Task: estimate the HSE result for a defect pair of germanium incorporated on the aluminum sublattice and the aluminum vacancy in sapphire (Al₂O₃) (charge +1, spin 3/2, about C3 symmetry, nucleus: Al with 6 O at 1.85 to 1.97 Å, 4.0 Å from the atom with the most spin, mean of 3 alike) (remark: a state with opposed spins is lower; the ground state is unsure).
Answer: quadrupole coupling constant CQ(²⁷Al) 3.08 MHz, asymmetry of the EFG tensor 0.66, local spin population from Voronoi analysis 0.006 electrons, local s-channel spin population (PAW-sphere projection) 0.001 electrons, integrated p spin density inside the atomic PAW sphere 0.003 electrons and d-orbital spin population in the atom's PAW sphere 0.002 electrons

Task: estimate the r²SCAN on HSE06 geometries result for the nitrogen vacancy in AlN (charge +2, spin 1/2, about C3v symmetry, nucleus: Al with 4 N at 1.87 to 1.92 Å, 2.97 Å from the atom with the most spin, mean of 6 alike) (remark: the sign means little, as η is near 1).
Answer: quadrupole coupling constant CQ(²⁷Al) 3.10 MHz